tricopper silicide in #59, no spin by DFT (r2SCAN) → atomic volume 11.6 Å3/atom